| crystal | space group | method | remark | formation energy [eV per atom] |
|---|---|---|---|---|
| Cu3 In2 | Cmce, orthorhombic | BEEF-vdW | doubtful: it includes the strain energy of another functional's geometry | 0.07 |
| Ge1 P6 Si2 Zn3 | C2, monoclinic | DFT (LDA) | doubtful: it includes the strain energy of another functional's geometry | -0.25 |
| Al1 Au3 Pd3 Pt1 | C2/c, monoclinic | DFT-r2SCAN | - | -0.31 |
| C2 Se1 Te1 Ti4 | P-6m2, hexagonal | DFT-PBEsol | - | -1.01 |
| Hf1 Pt1 Se8 Sn2 | P2/m, monoclinic | DFT (LDA) | doubtful: it includes the strain energy of another functional's geometry | -0.54 |
| CeFeGe2 | Cmcm | DFT (LDA) | - | -0.57 |
| Co2 Ru1 Si3 Ti3 | Amm2, orthorhombic | DFT-HSE06 | doubtful: it includes the strain energy of another functional's geometry | -0.75 |
| Cu4 Lu1 | I4/m, tetragonal | BEEF-vdW | - | -0.14 |
| Al6 Cu3 Rh1 | P3m1, trigonal | DFT-HSE06 | - | -0.47 |
| Ca2 Sn1 Te3 | P-3m1, trigonal | DFT-HSE06 | - | -1.29 |
| Rh3Zn | Imm2 | DFT-PBEsol | - | -0.16 |
| MnNi4Ge6 | I-42m | DFT-r2SCAN | - | -0.08 |
| InGaPAs | Pm | DFT-r2SCAN | - | -0.40 |
| Ba2ScO4 | I4/mmm | SevenNet-l3i5 (machine-learned potential) | - | -2.76 |
| Co1 Ni1 Pt2 W2 | P4mm, tetragonal | MACE-MPA-0 (machine-learned potential) | - | -0.10 |
| Al2 As3 Ga2 Sb1 | R3m, rhombohedral | DFT-r2SCAN | - | -0.42 |